Calculated properties

Al replacing In, plus added H, near the interface of an amorphous HfO2 layer on amorphous In2O3, d_int = 3.0 Å (in a-In2O3, from interface #1) / TASK (remark: one site in one model; shallow levels aren't counted) / preferred charge state for a Fermi level at the valence band top of amorphous In2O3: 3 e / stable charge state at the CBM of amorphous In2O3: 1 e